First-principles data

- Ti2VFe (P4/mmm), (110) surface, 4.1 Å film: r2SCAN meta-GGA surface energy 2.19 J/m²
- beta-CNb2 (P-31m, No. 162), Cr_Nb, 1 in 18: DFT-LDA density of states within about 0.4 eV of the Fermi level 0.502 states/eV per atom
- Al2GaMgZn (I4mm, No. 107), Pb_Mg, 1 in 5: HSE06 hybrid DFT density of states within about 0.4 eV of the Fermi level 0.214 states/eV per atom
- Fe6Ge6Mn (P6/mmm, No. 191), (10-11) slab, 3.8 Å film: r2SCAN meta-GGA (remark: doubtful) surface energy 1.27 J/m²
- Ba2Ca7Se3Te6 (Cm): r2SCAN meta-GGA (remark: doubtful) electron effective mass 0.38 electron masses
- TaW2Mo (F-43m), (110) surface, 9.0 Å film: HSE06 hybrid DFT (remark: doubtful) density of states within about 0.2 eV of the Fermi level 0.514 states/eV per atom
- AlCu2NiTe4 (I-42m, No. 121): PBEsol+DMFT theoretical band gap 0.00 eV
- Al2Au8Y (C2/m, No. 12), La_Y, 1 in 4: r2SCAN+SOC (remark: doubtful: it includes the strain energy of another functional's geometry) substitution energy 0.10 eV